First-principles data

When the point defect Cl_O in tetragonal barium metatitanate (Wyckoff 1b site, 2-fold coordinated by Ti, mean neighbour distance 2.05 Å) is calculated with HSE06 (remark: the perfect host is probably unstable at 0 K), the distance from the Cl atom to its nearest neighbour, Ti (charge +1) is 2.38 Å, the displacement of the Cl atom from the lattice site (charge +1) is 0.09 Å, the distance from the Cl atom to its nearest neighbour, Ti (charge 0) is 2.39 Å and the displacement of the Cl atom from the lattice site (charge 0) is 0.10 Å.